Q: What does r²SCAN+rVV10 give for an O atom (in a molecule with no bond to the surface; bonded to H and C; donating an H bond to O) of intact adsorbed CF3COOH on amorphous SiO2 with 4.1 OH per nm² (coverage 0.69 per nm²) (remark: one small patch, and a learned potential made the glass; the surface is metastable, as it has a lower form)?
A: The d(O–H) is 1.00 Å, the d(O–C) is 1.31 Å, the r(H···O) as hydrogen-bond donor is 1.70 Å and the height z (z = 0 at the top heavy atom of the adsorbate-free surface) is -0.8 Å.

Q: What does r²SCAN+rVV10 give for a surface O atom (bonded to H and 2 Al; donating an H bond to O; 2.5 Å below the adsorbate-free surface's top heavy atom) beside intact adsorbed Si2Cl6 on amorphous Al₂O₃ with 7.2 OH groups/nm² (adsorbate coverage of 0.90 per nm²) (remark: one small patch, and a learned potential made the glass; the surface is metastable, as it has a lower form; a bond of the surface opens)?
A: The d(O–H) is 1.01 Å, the minimum bond distance r_min(O–Al) is 1.78 Å, the longest O–Al bond is 1.80 Å and the r(H···O) as hydrogen-bond donor is 1.63 Å.